DFT results

lutetium pyrosilicate in C2/m / PBE (remark: doubtful) / formation energy: -3.3 eV/atom